Simulation summary

Formula	System	Functional	Remark	Energy of the initial state relative to the neutral site alone and a free H atom [eV]	Energy of the final state relative to the neutral site alone and a free H atom [eV]
regular Si–O bond near the m-HfO<sub>2</sub>(001)/a-SiO<sub>2</sub> interface	0.6 Å into the amorphous SiO2 from interface 1, total charge 0, reaction: Si-O + a free H atom → Si• + H-O	HSE06	one path at one site in one model; the bonds that change differ from those named; not checked against measurements	0.03	0.07